Simulation summary

HSE06 + SOC predicts that holes in the valence band of bismuth orthogermanate in I-43d has a S at carrier concentration 1e+18 cm⁻³ and T = 600 K of 722 μV/K, a S at carrier concentration 1e+19 cm⁻³ and T = 600 K of 524 μV/K, a S at carrier concentration 1e+20 cm⁻³ and T = 600 K of 326 μV/K and a S at carrier concentration 1e+21 cm⁻³ and T = 600 K of 134 μV/K.
HSE06 + SOC predicts that holes in Ba2CaO3 in P-3m1 has a S at carrier concentration 1e+18 cm⁻³ and T = 600 K of 829 μV/K, a S at carrier concentration 1e+19 cm⁻³ and T = 600 K of 631 μV/K, a S at carrier concentration 1e+20 cm⁻³ and T = 600 K of 433 μV/K and a S at carrier concentration 1e+21 cm⁻³ and T = 600 K of 240 μV/K.
r²SCAN + SOC gives n-type conduction in AgCdAlTe<sub>3</sub> in Cm (remark: The undoped crystal's own electrons and holes change the coefficient by 10 μV/K or more up to 10¹⁸ per cm³ at 900 K, and the second set's often at heavier doping and lower temperature too. Those values hang on the gap, and on giving electrons and holes the same relaxation time. r2SCAN usually makes a gap too narrow. HSE06 gives these bands a gap of 1.22 eV) a S at carrier concentration 1e+18 cm⁻³ and T = 600 K of -357 μV/K, a S at carrier concentration 1e+19 cm⁻³ and T = 600 K of -190 μV/K and a S at carrier concentration 1e+20 cm⁻³ and T = 600 K of -133 μV/K.
HSE06 + SOC gives holes in the valence band of chalcopyrite zinc germanium dinitride a S at carrier concentration 1e+18 cm⁻³ and T = 600 K of 696 μV/K, a S at carrier concentration 1e+19 cm⁻³ and T = 600 K of 498 μV/K, a S at carrier concentration 1e+20 cm⁻³ and T = 600 K of 310 μV/K and a S at carrier concentration 1e+21 cm⁻³ and T = 600 K of 154 μV/K.
HSE06 + SOC predicts that holes in the valence band of CuAlGeSe<sub>4</sub> in I-4 has a S at carrier concentration 1e+18 cm⁻³ and T = 600 K of 685 μV/K, a S at carrier concentration 1e+19 cm⁻³ and T = 600 K of 488 μV/K, a S at carrier concentration 1e+20 cm⁻³ and T = 600 K of 300 μV/K and a S at carrier concentration 1e+21 cm⁻³ and T = 600 K of 140 μV/K.
HSE06 + SOC gives electrons in Zr2FePtSb2 in I-42d a S at carrier concentration 1e+18 cm⁻³ and T = 600 K of -745 μV/K, a S at carrier concentration 1e+19 cm⁻³ and T = 600 K of -547 μV/K, a S at carrier concentration 1e+20 cm⁻³ and T = 600 K of -351 μV/K and a S at carrier concentration 1e+21 cm⁻³ and T = 600 K of -172 μV/K.
r²SCAN + SOC gives holes in the valence band of indium sesquitelluride in Imm2 (remark: The undoped crystal's own electrons and holes change the coefficient by 10 μV/K or more up to 10¹⁸ per cm³ at 600 K and up to 10¹⁹ at 900 K, and the second set's often at heavier doping and lower temperature too. Those values, of which some even have their sign reversed, hang on the gap, and on giving electrons and holes the same relaxation time. r2SCAN usually makes a gap too narrow. HSE06 gives these bands a gap of 0.86 eV) a S at carrier concentration 1e+18 cm⁻³ and T = 600 K of 553 μV/K, a S at carrier concentration 1e+19 cm⁻³ and T = 600 K of 399 μV/K, a S at carrier concentration 1e+20 cm⁻³ and T = 600 K of 205 μV/K and a S at carrier concentration 1e+21 cm⁻³ and T = 600 K of 47 μV/K.
r²SCAN + SOC predicts that n-type conduction in orthorhombic distrontium silicate has a S at carrier concentration 1e+18 cm⁻³ and T = 600 K of -480 μV/K, a S at carrier concentration 1e+19 cm⁻³ and T = 600 K of -285 μV/K and a S at carrier concentration 1e+20 cm⁻³ and T = 600 K of -115 μV/K.
r²SCAN + SOC predicts that n-type conduction in zircon-type scandium orthoarsenate in I4<sub>1</sub>/amd has a S at carrier concentration 1e+18 cm⁻³ and T = 600 K of -533 μV/K, a S at carrier concentration 1e+19 cm⁻³ and T = 600 K of -338 μV/K, a S at carrier concentration 1e+20 cm⁻³ and T = 600 K of -171 μV/K and a S at carrier concentration 1e+21 cm⁻³ and T = 600 K of -80 μV/K.
r²SCAN + SOC gives holes in CaLu2O4 in Fd-3m (remark: The holes are so heavy that they may hop rather than move in bands, which the calculation assumes) a S at carrier concentration 1e+18 cm⁻³ and T = 600 K of 826 μV/K, a S at carrier concentration 1e+19 cm⁻³ and T = 600 K of 628 μV/K, a S at carrier concentration 1e+20 cm⁻³ and T = 600 K of 430 μV/K and a S at carrier concentration 1e+21 cm⁻³ and T = 600 K of 238 μV/K.
HSE06 + SOC predicts that n-type conduction in Ba<sub>5</sub>Sb<sub>2</sub>O<sub>2</sub> in P4/mmm has a S at carrier concentration 1e+18 cm⁻³ and T = 600 K of -436 μV/K, a S at carrier concentration 1e+19 cm⁻³ and T = 600 K of -246 μV/K and a S at carrier concentration 1e+20 cm⁻³ and T = 600 K of -95 μV/K.
HSE06 + SOC gives holes in Tl2SnO3 in Pnma a S at carrier concentration 1e+18 cm⁻³ and T = 600 K of 633 μV/K, a S at carrier concentration 1e+19 cm⁻³ and T = 600 K of 434 μV/K, a S at carrier concentration 1e+20 cm⁻³ and T = 600 K of 235 μV/K and a S at carrier concentration 1e+21 cm⁻³ and T = 600 K of 45 μV/K.
HSE06 + SOC gives n-type conduction in Sr<sub>2</sub>PdTiO<sub>6</sub> in I4/m a S at carrier concentration 1e+18 cm⁻³ and T = 600 K of -649 μV/K, a S at carrier concentration 1e+19 cm⁻³ and T = 600 K of -451 μV/K, a S at carrier concentration 1e+20 cm⁻³ and T = 600 K of -259 μV/K and a S at carrier concentration 1e+21 cm⁻³ and T = 600 K of -95 μV/K.
HSE06 + SOC predicts that n-type conduction in CaAl<sub>2</sub>Sb<sub>2</sub>O<sub>7</sub> in R32 has a S at carrier concentration 1e+18 cm⁻³ and T = 600 K of -667 μV/K, a S at carrier concentration 1e+19 cm⁻³ and T = 600 K of -469 μV/K, a S at carrier concentration 1e+20 cm⁻³ and T = 600 K of -271 μV/K and a S at carrier concentration 1e+21 cm⁻³ and T = 600 K of -84 μV/K.
HSE06 + SOC gives holes in the valence band of Ca<sub>2</sub>Ge<sub>7</sub>O<sub>16</sub> in P-4b2 (remark: The holes are so heavy that they may hop rather than move in bands, which the calculation assumes) a S at carrier concentration 1e+18 cm⁻³ and T = 600 K of 835 μV/K, a S at carrier concentration 1e+19 cm⁻³ and T = 600 K of 636 μV/K, a S at carrier concentration 1e+20 cm⁻³ and T = 600 K of 438 μV/K and a S at carrier concentration 1e+21 cm⁻³ and T = 600 K of 244 μV/K.
r²SCAN + SOC gives holes in the valence band of double perovskite calcium magnesium tungstate (remark: The holes are so heavy that they may hop rather than move in bands, which the calculation assumes) a S at carrier concentration 1e+18 cm⁻³ and T = 600 K of 888 μV/K, a S at carrier concentration 1e+19 cm⁻³ and T = 600 K of 690 μV/K, a S at carrier concentration 1e+20 cm⁻³ and T = 600 K of 492 μV/K and a S at carrier concentration 1e+21 cm⁻³ and T = 600 K of 296 μV/K.
HSE06 + SOC predicts that n-type conduction in AuSeO<sub>3</sub> in P-1 has a S at carrier concentration 1e+18 cm⁻³ and T = 600 K of -754 μV/K, a S at carrier concentration 1e+19 cm⁻³ and T = 600 K of -556 μV/K, a S at carrier concentration 1e+20 cm⁻³ and T = 600 K of -359 μV/K and a S at carrier concentration 1e+21 cm⁻³ and T = 600 K of -172 μV/K.
HSE06 + SOC gives n-type conduction in ZrTi<sub>2</sub>Ni<sub>9</sub> in R-3m a S at carrier concentration 1e+18 cm⁻³ and T = 600 K of 3 μV/K, a S at carrier concentration 1e+19 cm⁻³ and T = 600 K of 3 μV/K, a S at carrier concentration 1e+20 cm⁻³ and T = 600 K of 2 μV/K and a S at carrier concentration 1e+21 cm⁻³ and T = 600 K of -3 μV/K.
r²SCAN + SOC gives holes in CaTi(BO3)2 in R-3 a S at carrier concentration 1e+18 cm⁻³ and T = 600 K of 788 μV/K, a S at carrier concentration 1e+19 cm⁻³ and T = 600 K of 590 μV/K, a S at carrier concentration 1e+20 cm⁻³ and T = 600 K of 392 μV/K and a S at carrier concentration 1e+21 cm⁻³ and T = 600 K of 200 μV/K.
r²SCAN + SOC predicts that holes in Pd2OF2 in I41/amd (remark: The undoped crystal's own electrons and holes change the coefficient by 10 μV/K or more up to 10¹⁹ per cm³ at 900 K, and the second set's often at heavier doping and lower temperature too. Those values, of which some even have their sign reversed, hang on the gap, and on giving electrons and holes the same relaxation time. r2SCAN usually makes a gap too narrow. HSE06 gives these bands a gap of 2.87 eV; The holes are so heavy that they may hop rather than move in bands, which the calculation assumes) has a S at carrier concentration 1e+18 cm⁻³ and T = 600 K of 876 μV/K, a S at carrier concentration 1e+19 cm⁻³ and T = 600 K of 679 μV/K, a S at carrier concentration 1e+20 cm⁻³ and T = 600 K of 481 μV/K and a S at carrier concentration 1e+21 cm⁻³ and T = 600 K of 282 μV/K.
HSE06 + SOC predicts that holes in the valence band of ZrP<sub>2</sub>Se<sub>6</sub> in R3 has a S at carrier concentration 1e+18 cm⁻³ and T = 600 K of 722 μV/K, a S at carrier concentration 1e+19 cm⁻³ and T = 600 K of 524 μV/K, a S at carrier concentration 1e+20 cm⁻³ and T = 600 K of 326 μV/K and a S at carrier concentration 1e+21 cm⁻³ and T = 600 K of 133 μV/K.
HSE06 + SOC gives n-type conduction in cobalt arsenide sulfide in P2<sub>1</sub>3 a S at carrier concentration 1e+18 cm⁻³ and T = 600 K of -762 μV/K, a S at carrier concentration 1e+19 cm⁻³ and T = 600 K of -564 μV/K, a S at carrier concentration 1e+20 cm⁻³ and T = 600 K of -367 μV/K and a S at carrier concentration 1e+21 cm⁻³ and T = 600 K of -181 μV/K.
r²SCAN + SOC predicts that holes in the valence band of ZrTi<sub>2</sub>O<sub>6</sub> in Cm has a S at carrier concentration 1e+18 cm⁻³ and T = 600 K of 846 μV/K, a S at carrier concentration 1e+19 cm⁻³ and T = 600 K of 648 μV/K, a S at carrier concentration 1e+20 cm⁻³ and T = 600 K of 450 μV/K and a S at carrier concentration 1e+21 cm⁻³ and T = 600 K of 252 μV/K.
HSE06 + SOC predicts that holes in the valence band of hafnium germanate in I4<sub>1</sub>/amd has a S at carrier concentration 1e+18 cm⁻³ and T = 600 K of 819 μV/K, a S at carrier concentration 1e+19 cm⁻³ and T = 600 K of 620 μV/K, a S at carrier concentration 1e+20 cm⁻³ and T = 600 K of 423 μV/K and a S at carrier concentration 1e+21 cm⁻³ and T = 600 K of 228 μV/K.